compound	case	functional	remark	result
amorphous In-Ga-Zn oxide (In:Ga:Zn = 3:2:1)	O atom (bonded to 1 In and 3 Ga; to 1 In and 2 Ga without the defect; 3.23 Å from the defect) at an O vacancy holding two H (charge +2; as one H on metal and a hydroxyl; the missing O was bonded to 2 In and 2 Ga; nearest metals Ga at 1.7 Å, In at 2.3 Å, In at 2.4 Å, Ga at 2.6 Å and In at 3.5 Å)	LAK on r2SCAN geometries	such values missed their lab check; a learned potential made the glass; the sign means little, as η is near 1	C_Q (e²qQ/h) of ¹⁷O -1.32 MHz
amorphous indium-gallium oxide (1:5 In:Ga)	O atom (bonded to 1 In and 2 Ga; 3.92 Å from the defect) at an O vacancy (charge 0; the missing O was bonded to 3 Ga; nearest metals Ga at 1.5 Å, Ga at 1.5 Å, Ga at 3.4 Å, Ga at 3.7 Å and Ga at 3.7 Å)	r2SCAN	such values missed their lab check; a learned potential made the glass; includes a lasting rearrangement of the glass	C_Q (e²qQ/h) of ¹⁷O 5.36 MHz; EFG asymmetry parameter η 0.34
non-crystalline In–Ga–Zn oxide with [In]:[Ga]:[Zn] = 1:2:1	O atom (bonded to 1 In and 3 Ga; 3.21 Å from the defect) at interstitial H (charge -1; as a hydroxyl; nearest metals Ga at 2.5 Å, Ga at 2.5 Å, Ga at 2.8 Å, In at 2.8 Å and In at 3.0 Å)	LAK on r2SCAN geometries	such values missed their lab check; a learned potential made the glass; it may ionize in a larger cell; metals trap two of the electrons, and in HSE06 such forms are almost never as stable as charge +1; includes a lasting rearrangement of the glass	C_Q (e²qQ/h) of ¹⁷O 2.85 MHz
amorphous gallium-zinc oxide (5:1 Ga:Zn)	O atom (bonded to 3 Ga; to 2 Ga and 1 Zn without the defect; 2.47 Å from the defect) at interstitial H (charge -1; as a hydroxyl; nearest metals Ga at 2.4 Å, Ga at 2.5 Å, Ga at 2.9 Å, Ga at 3.0 Å and Ga at 3.2 Å)	LAK on r2SCAN geometries	such values missed their lab check; a learned potential made the glass; metals trap two of the electrons; includes a lasting rearrangement of the glass	C_Q (e²qQ/h) of ¹⁷O 5.43 MHz
amorphous indium-gallium oxide (2:1 In:Ga)	O atom (bonded to 3 In at 2.03 to 2.11 Å), pristine, quenched model 4	r2SCAN	such values missed their lab check; a learned potential made the glass	C_Q (e²qQ/h) of ¹⁷O 4.48 MHz; EFG asymmetry parameter η 0.28
non-crystalline In–Ga–Zn oxide with [In]:[Ga]:[Zn] = 10:1:1	O atom (bonded to 3 In; 3.05 Å from the defect) at interstitial H (charge +1; as a hydroxyl; nearest metals Zn at 2.5 Å, In at 2.8 Å, In at 2.9 Å, In at 3.0 Å and In at 3.0 Å)	LAK on r2SCAN geometries	such values missed their lab check; a learned potential made the glass; the structure isn't a minimum in HSE06; includes a lasting rearrangement of the glass	C_Q (e²qQ/h) of ¹⁷O 3.17 MHz
amorphous indium-zinc oxide (1:2 In:Zn)	O atom (bonded to 1 In and 3 Zn; 3.77 Å from the defect) at an O vacancy holding one H (charge -1; as H on metal; the missing O was bonded to 2 In and 2 Zn; nearest metals Zn at 1.9 Å, In at 1.9 Å, Zn at 2.4 Å, In at 2.6 Å and Zn at 3.0 Å)	r2SCAN	such values missed their lab check; a learned potential made the glass; it may ionize in a larger cell; metals trap two of the electrons, and in HSE06 such forms are almost never as stable as charge +1	C_Q (e²qQ/h) of ¹⁷O -2.43 MHz; EFG asymmetry parameter η 0.33
amorphous gallium-zinc oxide (1:5 Ga:Zn)	O atom (bonded to 4 Zn at 1.87 to 2.05 Å), pristine, quenched model 7	r2SCAN	such values missed their lab check; a learned potential made the glass	C_Q (e²qQ/h) of ¹⁷O 2.65 MHz; EFG asymmetry parameter η 0.70
amorphous In-Ga-Zn oxide (In:Ga:Zn = 3:1:1)	O atom (bonded to 3 In and 1 Zn; 2.78 Å from the defect) at interstitial H (charge -1; as H on metal; nearest metals Zn at 1.9 Å, In at 1.9 Å, In at 2.1 Å, In at 3.1 Å and In at 3.2 Å)	HSE06 on r2SCAN geometries	such values missed their lab check; a learned potential made the glass; usually not the lowest form at this charge; includes a lasting rearrangement of the glass	C_Q (e²qQ/h) of ¹⁷O -1.63 MHz
amorphous gallium-zinc oxide (2:1 Ga:Zn)	O atom (bonded to 3 Ga; 3.63 Å from the defect) at interstitial H (charge -1; as H on metal; nearest metals Ga at 1.5 Å, Zn at 2.4 Å, Ga at 2.5 Å, Ga at 2.9 Å and Ga at 3.3 Å)	LAK on r2SCAN geometries	such values missed their lab check; a learned potential made the glass; usually not the lowest form at this charge	C_Q (e²qQ/h) of ¹⁷O 4.74 MHz
non-crystalline In–Ga–Zn oxide with [In]:[Ga]:[Zn] = 2:3:1	O atom (bonded to 1 Ga and 2 Zn at 1.83 to 1.98 Å), pristine, quenched model 8	r2SCAN	such values missed their lab check; a learned potential made the glass	C_Q (e²qQ/h) of ¹⁷O 3.67 MHz; EFG asymmetry parameter η 0.66
low-density a-InGaZnO₄ (ρ = 5.24 g/cm³)	O atom (bonded to 2 Ga and 1 Zn; 3.24 Å from the defect) at an O vacancy (charge +2; the missing O was bonded to 1 In, 1 Ga and 1 Zn; nearest metals Ga at 2.4 Å, In at 2.5 Å, Zn at 2.6 Å, Ga at 2.8 Å and Zn at 3.3 Å)	r2SCAN	such values missed their lab check; a learned potential made the glass	C_Q (e²qQ/h) of ¹⁷O 5.61 MHz; EFG asymmetry parameter η 0.32
amorphous In-Ga oxide (In:Ga = 1:2)	O atom (bonded to 1 In and 2 Ga at 1.86 to 2.20 Å), defect-free, quenched sample 8	r2SCAN	such values missed their lab check; a learned potential made the glass	C_Q (e²qQ/h) of ¹⁷O 2.89 MHz; EFG asymmetry parameter η 0.80
amorphous indium-zinc oxide (1:5 In:Zn)	O atom (bonded to 1 In and 3 Zn; 3.98 Å from the defect) at interstitial H (charge -1; as H on metal; nearest metals In at 1.8 Å, Zn at 1.8 Å, Zn at 2.8 Å, Zn at 2.9 Å and Zn at 3.0 Å)	r2SCAN	such values missed their lab check; a learned potential made the glass; usually not the lowest form at this charge	C_Q (e²qQ/h) of ¹⁷O -2.40 MHz; EFG asymmetry parameter η 0.86
amorphous In-Ga-Zn oxide (In:Ga:Zn = 2:1:3)	O atom (bonded to 2 Ga and 1 Zn at 1.82 to 1.95 Å), defect-free, quenched sample 4	r2SCAN	such values missed their lab check; a learned potential made the glass	C_Q (e²qQ/h) of ¹⁷O -5.13 MHz; EFG asymmetry parameter η 0.73
amorphous indium-zinc oxide (2:1 In:Zn)	O atom (bonded to 2 In and 1 Zn; 2.66 Å from the defect) at interstitial H (charge +1; as a hydroxyl; nearest metals In at 2.6 Å, In at 2.6 Å, In at 2.6 Å, In at 2.7 Å and Zn at 2.8 Å)	LAK on r2SCAN geometries	such values missed their lab check; a learned potential made the glass; includes a lasting rearrangement of the glass	C_Q (e²qQ/h) of ¹⁷O 4.81 MHz
amorphous indium-gallium oxide (1:1 In:Ga)	O atom (bonded to 3 Ga at 1.84 to 2.27 Å), pristine, quenched model 7	HSE06 on r2SCAN geometries	such values missed their lab check; a learned potential made the glass	C_Q (e²qQ/h) of ¹⁷O 4.65 MHz
amorphous In-Ga-Zn oxide (In:Ga:Zn = 1:3:6)	O atom (bonded to 2 Ga and 1 Zn at 1.86 to 2.02 Å), defect-free, quenched sample 7	HSE06 on r2SCAN geometries	such values missed their lab check; a learned potential made the glass	C_Q (e²qQ/h) of ¹⁷O 5.99 MHz
amorphous indium-zinc oxide (1:3 In:Zn)	O atom (bonded to 2 In and 2 Zn; 3.19 Å from the defect) at two interstitial H from a split H2 (charge 0; as one H on metal and a hydroxyl; the metals nearest to either H are Zn at 1.6 Å, Zn at 2.3 Å, Zn at 2.4 Å, Zn at 2.4 Å and Zn at 2.6 Å)	HSE06 on r2SCAN geometries	such values missed their lab check; a learned potential made the glass	C_Q (e²qQ/h) of ¹⁷O 1.46 MHz
amorphous indium-zinc oxide (5:1 In:Zn)	O atom (bonded to 3 In and 1 Zn; 3.07 Å from the defect) at an O vacancy (charge +2; the missing O was bonded to 3 In; nearest metals In at 2.3 Å, In at 2.5 Å, In at 3.2 Å, In at 3.6 Å and In at 3.7 Å)	HSE06 on r2SCAN geometries	such values missed their lab check; a learned potential made the glass; includes a lasting rearrangement of the glass	C_Q (e²qQ/h) of ¹⁷O 1.95 MHz
amorphous Ga-Zn oxide (Ga:Zn = 1:1)	O atom (bonded to 2 Ga and 1 Zn at 1.86 to 1.93 Å), defect-free, quenched sample 7	r2SCAN	such values missed their lab check; a learned potential made the glass	C_Q (e²qQ/h) of ¹⁷O 4.93 MHz; EFG asymmetry parameter η 0.28
non-crystalline In–Ga–Zn oxide with [In]:[Ga]:[Zn] = 2:1:2	O atom (bonded to 1 In and 3 Zn at 1.95 to 2.23 Å), pristine, quenched model 5	r2SCAN	such values missed their lab check; a learned potential made the glass	C_Q (e²qQ/h) of ¹⁷O 2.92 MHz; EFG asymmetry parameter η 0.74
non-crystalline In–Ga–Zn oxide with [In]:[Ga]:[Zn] = 1:4:1	O atom (bonded to 2 Ga and 1 Zn; 3.30 Å from the defect) at an O vacancy holding one H (charge +1; as H on metal; the missing O was bonded to 2 Ga and 1 Zn; nearest metals Ga at 1.7 Å, Ga at 2.2 Å, Zn at 2.7 Å, Ga at 2.9 Å and Ga at 3.5 Å)	LAK on r2SCAN geometries	such values missed their lab check; a learned potential made the glass	C_Q (e²qQ/h) of ¹⁷O 3.04 MHz
non-crystalline In–Ga–Zn oxide with [In]:[Ga]:[Zn] = 3:1:2	O atom (bonded to 1 In, 1 Ga and 1 Zn; 2.58 Å from the defect) at an O vacancy holding one H (charge -1; as H on metal; the missing O was bonded to 1 In and 3 Zn; nearest metals Zn at 1.7 Å, Zn at 1.9 Å, In at 2.0 Å, Zn at 2.1 Å and Zn at 3.3 Å)	HSE06 on r2SCAN geometries	such values missed their lab check; a learned potential made the glass; it may ionize in a larger cell; metals trap two of the electrons, and in HSE06 such forms are almost never as stable as charge +1	C_Q (e²qQ/h) of ¹⁷O 4.26 MHz